DFT results

Formula  Case  Theory  Remark  Log10 of the net rate per site in s⁻¹, ignoring competing reactions (150 °C)  Log10 of the net rate per site in s⁻¹, ignoring competing reactions (250 °C)  Log10 of the net rate per site in s⁻¹, ignoring competing reactions (350 °C)  Log10 of the net rate per site in s⁻¹, ignoring competing reactions (450 °C)
NH2/NH-terminated amorphous Si3N4 (4.3 NH2/nm², 4.3 NH/nm²)  reaction PH3 → PH2* + H* (with the H going to the surface's N, opening one of the surface's Si-N bonds), at a gas pressure of 10 Pa, in a 1.16 nm² simulation cell  transition-state theory on rev-vdW-DF2//r2SCAN+rVV10  this method missed its lab check on sticking probabilities; an unconfirmed saddle; its edge-sharing tetrahedra may be unusually reactive; one patch of a glass that a learned potential made; the product can fall back, so it assumes a further step that takes 1 s; the saddle may be that of another motion; the slab has a lower form; with estimated vibrations  -13.2  -12.9  -12.6  -12.4